Simulation summary

formula & space group & case & theory & remark & result \\
\hline
aqueous oxidation of the Si-H bond of Si(SiH3)3-H (a cluster model of silicon) by H2O2 with HF & - & 3 further explicit waters, etchant at 1 mol/L, its parts already together, one-step oxidation & ωB97M-V/SMD//B3LYP-D4 & this method missed its lab check; the change with temperature is unreliable & largest free energy barrier at 80 °C measured from the reactants or any preceding minimum 155.0 kJ/mol; log10 of the Eyring rate constant per bond (s⁻¹) at 80 °C and 1 M preassociated etchant -10.1 \\
alpha-BeO & - & In–vacancy pair moving on the Be sublattice, path: the lowest for long-range travel within one plane, charge -1 & r²SCAN & a rival form or path lies close; not checked against measurements & energy barrier to migration with the cell volume changed hydrostatically by -1.5% 2.225 eV; energy barrier to migration with the cell volume changed hydrostatically by +1.5% 2.101 eV; hopping barrier for (001) biaxial strain of -2% 2.329 eV; hopping barrier for (001) biaxial strain of +2% 1.918 eV; minimum hopping barrier among orientations at ε = -1% under uniaxial stress σ ∥ [100] 2.294 eV; minimum hopping barrier among orientations at ε = +1% under uniaxial stress σ ∥ [100] 2.145 eV \\
freestanding monolayer h-BN & - & one impact of a neutral 25 eV Cl atom, incident along the normal, on a line that passes 0.71 Å from B at the top and 0.73 Å from N at the top, slab at 0 K, depths below the host's highest atom, negative above it & r2SCAN molecular dynamics & one trajectory, not a mean & slab kinetic energy at 0.8 fs 0.00 eV; slab kinetic energy at 6.1 fs 0.01 eV; slab kinetic energy at 11.5 fs 0.05 eV; slab kinetic energy at 16.9 fs 0.38 eV; slab kinetic energy at 22 fs 4.45 eV; slab kinetic energy at 25.2 fs 10.67 eV \\
TiC & Fm-3m & Ge_C & r²SCAN & - & partial charge on germanium from Bader analysis -0.89 e; Ge site moment, m(Ge) 0 Bohr magnetons; V_rel 12.5 Å³; minimum Ge-Ti distance 2.35 angstrom \\
theta-Al2O3 & - & (F_O + H_i) complex, charge -1, spin 1/2, on the O site with 3 Al at a mean 1.83 Å, about C1 symmetry, nucleus: F with 3 Al at 1.88 to 2.02 Å and 1 H at 2.05 Å, part of the defect, 1.93 Å from the atom with the most spin & r2SCAN on HSE06 geometries & this charge is never the stable one; in a test radical the isotropic part was over 25% off the all-electron value & Fermi contact hyperfine constant for ¹⁹F 840 MHz; anisotropic hf coupling A_aniso of ¹⁹F (A∥ = A_iso + 2A_aniso) 50.7 MHz \\
cerium-doped ZrO2 in the polar Pca2_1 phase, Ce on 12.5% of cation sites & - & (001) film at 0% biaxial strain, one quasi-random Zr28Ce4O64 cell, lowest unconstrained path found for polarization reversal in 32 formula units & GGA-PBEsol & not checked against measurements & ferroelectric switching energy barrier 20.7 meV per formula unit \\
bare Cu(110) & - & ordered monolayer of the thiol C4H10S (R-SH → RS* + ½ H2, R = butyl), 5.58 molecules per nm², 1 per cell & rev-vdW-DF2 & not checked against measurements & work function of the bare surface 4.73 eV \\
bare zinc-blende ZnS(110) & - & S atom (bonded to H and C, and to Zn of the surface) of intact adsorbed EtSH, coverage 0.82 per nm² & r2SCAN ΔSCF on r2SCAN+rVV10 geometries & its lab check passed, but had no case like this & BE(S 2p3/2) relative to E_vac of the surface prior to adsorption (single-line experimental calibration) 169.15 eV; sulfur 2p3/2 core-electron binding energy shift (ΔCEBE) from the same level in the substrate 2.06 eV; S 2p3/2 initial-state shift vs. the substrate line 1.04 eV; final-state contribution to the S 2p3/2 core-level shift relative to the substrate peak 1.02 eV \\
reaction Ir(C2H4)2(acac)* → Ir(C2H4)2* + acac* on Ir(111) precovered with 5.6 NH per nm² & - & 1.61 nm² cell, acac: acetylacetonate & RPBE//rev-vdW-DF2 & the layer has a lower arrangement that the search missed; the search may have missed a lower arrangement of the layer & transition-state energy referenced to the vapor-phase reactant 2.17 eV; transition-state destabilization relative to the clean surface, both energies referenced to the gas (positive = less stable) 1.52 eV \\
a-Zn2SiO4 & - & reaction Zn-O + HF → Zn-F + H-O of one molecule with one Zn-O bond, at one 1.95 Å bond picked as typical, with the attacked Zn bonded to 4 O, and the leaving O to 1 Si and 2 Zn at angles of 109° and 135° to the bond & r2SCAN on r2SCAN+rVV10 geometries & barely checked against measurements; a learned potential made the glass; other bonds change too; probably about 0.2 eV too low, to judge by coupled cluster on molecules; the search is unsure in glasses with a metal; includes the molecule's move from another atom, where it may react more easily; the attacked bond doesn't fully break; a higher saddle may lie on the way & ETS − E(lowest state of the molecule beside the bond) 0.98 eV \\
SiO2/Si(001) stack (structure 3) & - & O atom (bonded to 2 Si at 1.62 to 1.64 Å with an angle of 146°; 4.3 Å from the defect's centre; 0.5 Å into the amorphous SiO2 from the interface) at a Si vacancy with added 2 H (charge -1; spin moment 1 μB; 3.4 Å into the Si from the interface) in a stack & r2SCAN ΔSCF on HSE06 geometries & atoms' shifts narrowly missed their lab check; one small model of the interface; the mean of any spin-split line & O 1s binding energy shift relative to the average inside the defect-free amorphous SiO2 -1.17 eV \\
bilayer of α-In2Se3-type In2S3 (fourfold side down) on α-In2Se3-type In2S3 (fourfold side up) sliding from AcBbA BcCaB to AcBbA CaAbC stacking & - & under a vertical pressure of 4 GPa, sites lettered from the bottom, anions in capitals & rev-vdW-DF2 & not checked against measurements; a layer's own planes slip at some shifts, so it may keep its form only by symmetry & in-plane lattice constant held at the single-layer value 3.891 angstrom; change in the vacuum-to-vacuum electric potential difference, top minus bottom -46.6 mV; switchable P_2D (half the absolute change in vertical dipole per area) 0.206 pC/m \\
reaction Ni(CH2CHCH)(Cp)* → Ni(Cp)* + CH2CHCH* on Al-terminated Ni2Al3(10-11) & - & - & RPBE//rev-vdW-DF2 & this method puts whole depositions too far uphill & reaction energy for separately adsorbed reactants and products -1.18 eV \\
amorphous Al2O3 on an amorphous SiO2 substrate & - & O vacancy (charge +2; 5.2 Å into the amorphous Al2O3 from the interface; nearest its centre are O at 1.8 Å, Al at 2.0 Å and O at 2.1 Å) in a stack & PBEsol on HSE06 geometries & atoms' shifts narrowly missed their lab check; one small model of the interface; includes a wider rearrangement of the stack & defect-induced initial-state O 1s binding-energy shift for one atom 2.6 Å from the defect center (higher-valued of 2 site types at that distance) 1.31 eV; defect-induced O 1s XPS binding energy shift in the initial-state approximation, averaged over 2 atoms located 2.7 Å from the center of the defect 1.04 eV; defect-induced O 1s core-level binding energy shift (initial-state approximation, single atom at 3.0 Å from the defect centre, lower-valued of 2 groups there) 0.53 eV; defect-induced initial-state O 1s binding-energy shift for one atom 3.0 Å from the defect center (higher-valued of 2 site types at that distance) 1.07 eV; defect-induced Al 2p core-level binding energy shift (initial-state approximation, single atom at 3.0 Å from the defect centre, lower-valued of 2 groups there) 0.38 eV; defect-induced initial-state Al 2p binding-energy shift for one atom 3.0 Å from the defect center (higher-valued of 2 site types at that distance) 1.33 eV \\
exit-channel complex of the gas-phase WH2F4 + AlH3 → WH3F3 + AlH2F ligand exchange & - & singlet & ωB97X-D3(BJ) & - & molar entropy at 298 K and 1 bar referenced to the isolated reactants -155.0 J/(mol K); r(F–Al) for the extra bond linking the two reactants 1.81 angstrom; Mayer bond order for the additional inter-reactant F-Al bond 0.62; Hirshfeld fragment charge (first reactant) -0.06 e \\
shorted FeCAP made of (001)-oriented Pca21 Hf0.5Zr0.5O2 and W(110) electrodes & - & 8 cation planes thick, ordered alloy, bcc W strained to fit the film, single domain, polarization counted from cubic fluorite, with Ge in place of all the outermost cations at its top interface, polarized away from the top interface & PBEsol with a finer k-mesh on r2SCAN+rVV10 geometries & the same calculation in HSE06 missed its lab check; an interface reacted & Schottky barrier for electrons ΦBn (P away from the contact) 2.41 eV; n-type Schottky barrier with polarisation pointing towards the interface 1.77 eV; hole SBH at the interface on the tail side of the polarization vector 1.66 eV; hole barrier Φh at the interface with positive bound polarization charge 2.31 eV \\
Co(0001) (clean surface) & - & C atom (bonded to 2 H, C and I) of intact adsorbed EtI, coverage 1.19 per nm² & RPBE ΔSCF on r2SCAN+rVV10 geometries & not checked against measurements; at best metastable, as a reacted form is lower & core-level C 1s binding-energy shift (relative to C bonded to 2 H, C and I in gaseous EtI, after adding the adsorbate-free surface's work function) -2.62 eV \\
Os & P63/mmc & Cr diffusing by the vacancy mechanism, on Os's site, paired with a vacancy of Os & RPBE on r2SCAN geometries & not checked against measurements & migration energy in the (001) plane 2.82 eV; upper bound on the barrier to 3D long-range migration, Em 2.86 eV; maximum saddle-point energy of the dopant-moving jumps, with the lowest dopant–vacancy pair as zero 1.87 eV; binding energy of the solute–vacancy pair (positive values mean binding) -0.04 eV \\
interstitial P in the subsurface of Co/Si-terminated CoSi2(110) & - & 1.2 P atoms/nm², most stable site up to 2.15 Å deep & r2SCAN+rVV10 on rescaled rev-vdW-DF2 geometries & the same calculation in rev-vdW-DF2 missed its lab check on pure metals & energy of absorption per P atom from PH3 gas with release of 3/2 H2 gas (negative if exothermic) 2.71 eV; energy relative to adsorbed P 3.77 eV \\
diamond cubic Si & Fd-3m & Pt on Si's site next to Se on Si's site, net spin 1 μB at charge +1 and 2 μB at charge 0 & HSE06 + one-dimensional multiphonon theory & the spin is unsure; from an extrapolated curve; other routes probably dominate; such values missed their lab check badly, and real capture can be far faster & electron capture cross section by direct multiphonon emission at 300 K for the defect in charge state +1 1.1e-16 cm²; electron capture cross section by direct multiphonon emission at 150 K for the defect in charge state +1 1.2e-17 cm²; electron capture cross section by direct multiphonon emission at 450 K for the defect in charge state +1 3.6e-16 cm²; electron capture coefficient Cn at 300 K by direct multiphonon capture, initial charge state +1 2.2e-09 cm³/s; activation energy of the electron capture cross-section near 300 K, charge state +1 0.08 eV; direct multiphonon hole capture cross-section at 300 K, charge state 0 7.1e-22 cm² \\
hexagonal GaN & - & (Mg_Ga + Mg_Ga) complex, charge -1, spin 1/2, about Cs symmetry, nucleus: N with 3 Ga at 1.91 to 1.92 Å and 1 Mg at 2.06 Å, 3.2 Å from the atom with the most spin & r2SCAN on HSE06 geometries & - & quadrupolar coupling constant CQ for nitrogen-14 -1.38 MHz; site spin magnetisation (Voronoi-cell integration) 0.081 electrons \\
shorted metal-ferroelectric-metal structure of Pca2_1 HfO2(001) with Ti-terminated TiN(111) as top and bottom electrodes & - & 8 cation planes thick, rock-salt TiN strained to fit the film, abrupt single-domain model, polarization counted from cubic fluorite, with 1/2 O removed and 1/2 F added for each outermost cation at its top interface, polarized toward the top interface & LDA on r2SCAN+rVV10 geometries & the same calculation in HSE06 missed its lab check & Schottky barrier for electrons ΦBn (P away from the contact) 0.87 eV; n-type Schottky barrier with polarisation pointing towards the interface 0.79 eV; hole SBH at the interface on the tail side of the polarization vector 3.42 eV; hole barrier Φh at the interface with positive bound polarization charge 3.50 eV \\
wurtzite AlN & P63mc & (Ge_Al + Sc_Al) complex, charge +1 & r²SCAN & such values missed their lab check & initial-state N 1s core-level binding-energy shift relative to the perfect crystal (single atom 3.4 Å from the defect center, lower value of the 2 inequivalent sites at that distance) 0.48 eV; N 1s BE(defective) − BE(pristine), initial state only, single atom, higher-valued of 2 kinds of site at 3.4 Å from the defect centre 0.72 eV; N 1s EB(defective) − EB(pristine) in the initial-state picture for an atom 3.5 Å from the defect centre 0.13 eV \\
hydroxylated α-cristobalite SiO2(101) (single silanols, 4.9 OH/nm²) & - & C atom (in C6H8Ir; bonded to 2 H and 2 C; one of 2 alike) of the adsorbed product of the step O-H* + Ir(MeCp)(chd) → O-Ir(chd)* + MeCpH (chd = 1,3-cyclohexadiene), coverage 0.61 per nm² & PBEsol ΔSCF on r2SCAN+rVV10 geometries & its lab check passed, but had no case like this; the product may have lower forms & BE(C 1s) relative to E_vac of the surface prior to adsorption (single-line experimental calibration) 290.36 eV \\
amorphous In-Ga oxide (In:Ga = 3:1) & - & O atom (neighbours In at 2.03 Å (which has 6 O), In at 2.09 Å (5 O), In at 2.16 Å (6 O)), defect-free, quenched sample 7, 1 eV broadening, energy scale calibrated to ZnO's measured peak & LAK with a full core hole on r2SCAN geometries & such values missed their lab check; a learned potential made the glass & E_onset (O K-edge, σ = 0.25 Mb) 531.18 eV; center of gravity of the O K-edge absorption from 528 to 548 eV 538.02 eV; energy of the 1st of 3 peaks in the oxygen K-edge X-ray absorption spectrum 533.1 eV; O K-edge absorption peak energy (2nd of 3 peaks) 537.9 eV; O K-edge XAS peak energy E_peak (3rd of 3) 542.6 eV \\
CuCl(110) & - & reaction Cu(py)* + pyridine(g) → Cu(py)2* (py = pyridine) at a top Cu atom (originally bonded to 3 Cl), 1.60 nm² cell & r2SCAN+rVV10 & not checked against measurements; the whole slab distorted, so it may not be the real surface & reaction energy of ligand uptake -1.00 eV \\
H loss from adsorbed SiH4 to give SiH3* and H* on the Co/Si termination of CoSi(100) after preadsorption of 3.4 CH2CHCH2/nm² & - & 1.17 nm² cell & rev-vdW-DF2 & this method missed its lab check on clean surfaces' barriers; the layer rearranges into a higher form than its reference, and a lower one may exist; the clean surface's value is doubtful & transition-state destabilization relative to the clean surface, both energies referenced to the gas (positive = less stable) 0.35 eV \\
otherwise Cl-passivated Ge(001)-(2×1) surface & - & band of the rock of SiH3 bonded to Ge (2 modes per cell) at the reacting site after the step SiH4(g) → SiH3* + H* (at the two atoms of one dimer (bare Ge and bare Ge)), 2.6 nm² cell & r2SCAN+rVV10 & not checked against measurements; the product may have lower forms & out-of-plane IR intensity per cell 0.9 km/mol \\
VSi2 & P6222 & diffusion of interstitial He, in the fastest direction, along [001], under 1 bar of He, as if the solution stayed dilute and no compound formed & r2SCAN + harmonic transition-state theory & not checked against measurements; rough, as the barrier is comparable to kT; reaching this path from the most stable site may cost more & log10 P (permeability in atoms/m/s, T = 100 °C) -56.9; log10 P (permeability in atoms/m/s, T = 400 °C) -24.3; log10 P (permeability in atoms/m/s, T = 800 °C) -9.2 \\
amorphous InGaZnO4 quenched at 270 K/ps & - & O atom (bonded to 2 In and 1 Ga; to 2 In, 1 Ga and 1 Zn without the defect; 3.87 Å from the defect) at interstitial H (charge +1; as a hydroxyl; nearest metals Zn at 2.6 Å, In at 2.6 Å, In at 2.7 Å, Zn at 2.9 Å and Ga at 3.2 Å) & r²SCAN & not checked against measurements; a learned potential made the glass; includes a lasting rearrangement of the glass; without the cell's charged background, about 0.2 eV higher per unit of positive charge; with the core hole its sign may differ & initial-state O 1s core-level binding energy shift relative to the O average in the defect-free film 0.58 eV; change in the atom's initial-state O 1s binding energy on introducing the defect -0.06 eV \\
single Al adatom at a B-type step on Al(111) with 50% Ag in the edge row, at every other site & - & - & transition-state theory on r2SCAN+rVV10 & this method missed its lab check on barriers; the adatom is metastable, as it's lower once it enters or rearranges the surface; the added element's arrangement is assumed; the prefactor is assumed, and may be tenfold off & per-path rate constant for interlayer exchange down the step at 25 °C 1.4e+10 s⁻¹; per-path rate constant for interlayer exchange down the step at 100 °C 3.8e+10 s⁻¹ \\
the second intermediate in the aqueous cleavage of the Sc-O bond of Sc(OH)2(H2O)-OSi(OH)3 (a cluster model of a silicate of Sc) by H2O2 (keeping its O-O bond) & - & 3 further explicit waters, etchant at 1 mol/L, a path on which the metal first binds the new group; at this point: with the bond whole and a new group other than water on the metal & ωB97M-V/SMD//B3LYP-D4 & - & Wiberg bond index of the Sc–O bond to the leaving group 0.53; intrinsic atomic orbital partial charge on the central scandium atom 1.34 e; leaving O atom charge (IAO) -1.00 e \\